{"compound": "Sc₅Mg₄Zr", "space_group": "P4/mmm, No. 123", "method": "r2SCAN meta-GGA", "modulus of rigidity [GPa]": 26.3, "Young's modulus of elasticity [GPa]": 67.9, "Poisson's ratio": 0.29, "mass per unit volume [g/cc]": 2.93, "bulk modulus [GPa]": 53.9, "universal anisotropy index A^U": 9.2}
{"compound": "Nb₄VRh₅", "space_group": "P4/mmm, No. 123", "method": "r2SCAN meta-GGA", "modulus of rigidity [GPa]": 87.9, "Young's modulus of elasticity [GPa]": 235, "Poisson's ratio": 0.34, "mass per unit volume [g/cc]": 10.2, "bulk modulus [GPa]": 237, "universal anisotropy index A^U": 1.2}
{"compound": "NbPd9Zn2", "space_group": "P4/mmm", "method": "r2SCAN meta-GGA", "modulus of rigidity [GPa]": 59.4, "Young's modulus of elasticity [GPa]": 160, "Poisson's ratio": 0.35, "mass per unit volume [g/cc]": 11, "bulk modulus [GPa]": 179, "universal anisotropy index A^U": 1.3}
{"compound": "Ca₂MgAsP", "space_group": "Cmc2₁, No. 36", "method": "r2SCAN meta-GGA", "modulus of rigidity [GPa]": 32.3, "Young's modulus of elasticity [GPa]": 79.3, "Poisson's ratio": 0.23, "mass per unit volume [g/cc]": 2.88, "bulk modulus [GPa]": 46.6, "universal anisotropy index A^U": 0.66}